Calculated properties

We ran rev-vdW-DF2 on the band of the O-H stretch of weakly hydrogen-bonded OH bonded to Si (the lower in wavenumber of 2 such; one mode per cell) at the reacting site before the step O-H* + SiH3(NiPr2) → O-SiH3* + HNiPr2 on SiO2(101) (α-cristobalite, 4.9 single silanols/nm²) (1.6 nm² surface cell) and found that its mean bond length ⟨r⟩ of the stretching bonds is 0.981 Å.